BaBi2O6 (Fddd) | r2SCAN+SOC | σ/τ (undoped, 900 K): 0.00037 ×10¹⁸ per Ω m s
GaCdAsS (R3m, rhombohedral) | r2SCAN+SOC (remark: The undoped crystal's own electrons and holes change the coefficient by 10 μV/K or more up to 10¹⁸ per cm³ at 900 K, and the second set's often at heavier doping and lower temperature too. Those values hang on the gap, and on giving electrons and holes the same relaxation time. r2SCAN usually makes a gap too narrow. HSE06 gives these bands a gap of 1.30 eV) | conductivity-to-relaxation-time ratio (undoped, a direction, 600 K): 0.00044 ×10¹⁸ per Ω m s | conductivity-to-relaxation-time ratio (undoped, a direction, 900 K): 0.016 ×10¹⁸ per Ω m s | relaxation-time-normalized electrical conductivity of the undoped crystal parallel to the c axis at 600 K: 0.00024 ×10¹⁸ per Ω m s | relaxation-time-normalized electrical conductivity of the undoped crystal parallel to the c axis at 900 K: 0.0091 ×10¹⁸ per Ω m s